First-principles data

PBEsol predicts that monoclinic SrKSiTe3 (C2/m) has a temperature derivative of the energy gap near 300 K at constant lattice parameters of -0.683 meV/K, a PBEsol high-frequency dielectric constant of 5.30, a static dielectric constant (PBEsol) of 8.5 and a mean polar-mode phonon energy ħω from DFT-PBEsol of 18 meV.
PBEsol predicts that LaOI (P4/nmm) has a temperature derivative of the energy gap near 300 K at constant lattice parameters of -0.679 meV/K, a PBEsol high-frequency dielectric constant of 4.60, a static dielectric constant (PBEsol) of 12.1 and a mean polar-mode phonon energy ħω from DFT-PBEsol of 33 meV.